First-principles data

CrTlRb₂F₆ in Fm3̄m / r2SCAN+U shifted to the HSE06 gap / direct absorption onset at α = 10 μm⁻¹ 6.15 eV / direct-transition absorption coefficient α(589 nm) 0.00 per μm / ideal solar cell efficiency for a 0.5 μm thick absorber with direct absorption only 0.0 %
ceria (CeO₂) / r2SCAN shifted to the HSE06 gap / direct absorption onset at α = 10 μm⁻¹ 3.82 eV / direct-transition absorption coefficient α(589 nm) 0.00 per μm / ideal solar cell efficiency for a 0.5 μm thick absorber with direct absorption only 0.6 %
AlKCs₂Cl₆ in Fm3̄m / r2SCAN+rVV10 shifted to the HSE06 gap / direct absorption onset at α = 10 μm⁻¹ 7.50 eV / direct-transition absorption coefficient α(589 nm) 0.00 per μm / ideal solar cell efficiency for a 0.5 μm thick absorber with direct absorption only 0.0 %
Zr₃PbO₄F₆ in Fm3̄m / r2SCAN shifted to the HSE06 gap / direct absorption onset at α = 10 μm⁻¹ 5.76 eV / direct-transition absorption coefficient α(589 nm) 0.00 per μm / ideal solar cell efficiency for a 0.5 μm thick absorber with direct absorption only 0.0 %
UCsO₃ in Pm3̄m / r2SCAN+U shifted to the HSE06 gap / direct absorption onset at α = 10 μm⁻¹ 4.72 eV / direct-transition absorption coefficient α(589 nm) 0.00 per μm / ideal solar cell efficiency for a 0.5 μm thick absorber with direct absorption only 0.0 %
PuYK₂O₆ in Fm3̄m / r2SCAN shifted to the HSE06 gap / direct absorption onset at α = 10 μm⁻¹ 3.21 eV / direct-transition absorption coefficient α(589 nm) 0.00 per μm / ideal solar cell efficiency for a 0.5 μm thick absorber with direct absorption only 2.8 %
antifluorite K₂Se / r2SCAN+rVV10 shifted to the HSE06 gap / direct absorption onset at α = 10 μm⁻¹ 3.79 eV / direct-transition absorption coefficient α(589 nm) 0.00 per μm / ideal solar cell efficiency for a 0.5 μm thick absorber with direct absorption only 2.6 %
sillenite TiBi₁₂O₂₀ / r2SCAN shifted to the HSE06 gap / direct absorption onset at α = 10 μm⁻¹ 4.09 eV / direct-transition absorption coefficient α(589 nm) 0.00 per μm / ideal solar cell efficiency for a 0.5 μm thick absorber with direct absorption only 0.0 %